Simulation summary

* johachidolite CaAlB3O7, substitutional Ge on the Al site, substitution level 1/4: DD-r2SCANH theoretical widest gap near the Fermi level 4.400 eV, theoretical gap between filled and empty levels 3.229 eV, net spin moment of the cell 1 μB, largest spin moment on one atom 0.293 μB
* monoclinic In3GaAl2P6 [Cm], neutral P vacancy (site 6 of 6), calculated in a cell of 36 atoms: DFT-r2SCAN net spin moment of the cell 1 μB, largest spin moment on one atom 0.089 μB
* tetragonal ordered CuGa0.5Al0.5Te2 [I-42m], substitutional Pb on the Cu site, substitution level 1/8: DFT (LDA) (remark: doubtful: it includes the strain energy of another functional's geometry) substitution energy 1.42 eV
* tetragonal RuAl2 [I4/mmm], substitutional Si on the Ru site, substitution level 1/9: r2SCAN+rVV10 substitution energy 3.99 eV
* B19 TiPd [Pmma]: SG4 density of states within about 0.4 eV of the Fermi level 1.192 states/eV per atom
* rhombohedral La2TeH4 [R-3m]: MACE-MPA-0 (machine-learned potential) energy of formation -0.94 eV per atom
* trigonal ScGaAl2O6 [P-3m1], (10-10) surface plane, 8.2 Å thick film: vdW-DF2 electron affinity 4.06 eV
* monoclinic CuAlSSe [Cc], (010) surface plane, 15.3 Å thick film: DFT-HSE06 surface energy 0.50 J/m²
* monoclinic ordered SrPb2I5.5Br0.5 [Pm]: vdW-DF2 (remark: doubtful: it includes the strain energy of another functional's geometry) energy of mixing from SrPb2Br6 and SrPb2I6 in the R-3m structure -6.388 meV/atom
* orthorhombic VPd4Cu3 [Pmma], neutral vanadium-on-Pd antisite (site 1 of 2), 32-atom cell, chemical potentials of the pure elements: GAM (remark: doubtful: it includes the strain energy of another functional's geometry) defect formation energy 0.36 eV
* orthorhombic Au2Ag3 [Immm], (001) surface plane, 7.2 Å thick film: v2-sregTM density of states within about 0.2 eV of the Fermi level 0.290 states/eV per atom
* TiV3C2P2 [P3m1]: DFT-r2SCAN lattice constant a 3.092 Å, lattice constant c 10.98 Å